{"formula": "2H-Se2W", "case": "molybdenum atom occupying a tungsten lattice site neighboring hydrogen at an interstitial site (Mo_{W}–H_{i}), 2H phase, experimental lattice parameters, +1 charge state, Cs symmetry", "xc": "DFT-HSE06", "average distance between the defect H atom and 3 neighboring W atoms [Å]": 1.913}